First-principles data

r2SCAN+rVV10 gives Ca10 Li2 S18 Si4 Sr5 in R3̄m a B0 of 60 GPa. r2SCAN gives Al4 Fe17 Ga4 V7 in I4/mmm a formation energy of -0.2 eV atom⁻¹. HSE06 predicts that Ag1 Ba1 H2 In1 P2 Sr1 in Pmna has a position of the strongest IR peak (HSE06) of 839 cm^-1, a HSE06 IIR of the most intense line of 4707 km/mol per formula unit, a ΣI_IR/V (all modes, HSE06) of 74.34 km/mol per Å³, a HSE06-calculated ratio of the strongest infrared line's strength to the summed strength of all lines of 38 % and a highest zone-centre vibrational wavenumber from HSE06, excluding the LO shift of 936 cm^-1. r2SCANh predicts that Hf2 O7 Rb1 Ta1 in Pnma has a calculated band gap of 5.8 eV. r2SCAN gives Ta7Fe9Sb8 in F-43m a formation energy of -0.1 eV atom⁻¹. r2SCAN predicts that Ca1 Mn1 S4 Si1 in I222 has a crystallographic density Dx of 2.67 g/cm^3, a ΔE vs. competing phases of 58 meV/atom and a cohesive energy per atom of 4.43 eV atom⁻¹. r2SCAN predicts that Ga2 Ge1 Ni3 in P6̄m2 has a formation energy of -0.4 eV atom⁻¹. r2SCAN+rVV10 gives Ba4Bi3F4 in I4/mmm a minimum plasma frequency over polarization directions of 0.03 eV, a second-highest principal plasma energy divided by the highest of 1, a flat-surface solar absorptance of 43 %, a T_vis (daylight, 200 nm thick film) of 16 %, a plasmonic quality factor −ε1/ε2 at 555 nm of 0.00 and a R(555 nm) of 54 %.